r2SCAN run on non-crystalline Ga-Zn oxide of metal composition Ga:Zn = 1:1, O atom (neighbours Ga at 1.84 Å (which has 4 O), Zn at 1.99 Å (3 O), Ga at 2.17 Å (5 O), Zn at 2.24 Å (3 O); 2.89 Å from the defect) at an O vacancy holding one H (charge -1; as H on metal; the missing O was bonded to 1 Ga and 2 Zn; nearest metals Ga at 1.7 Å, Zn at 2.0 Å, Zn at 2.3 Å, Zn at 2.8 Å and Ga at 3.6 Å) (remark: not checked against measurements; a learned potential made the glass; it may ionize in a larger cell; metals trap two of the electrons; without the cell's charged background, about 0.2 eV higher per unit of positive charge; with the core hole its sign may differ) finished: O 1s binding energy shift in the initial-state approximation, relative to the O mean in the pristine film = 0.20 eV, defect-induced initial-state shift in the O 1s binding energy of the same atom = 0.61 eV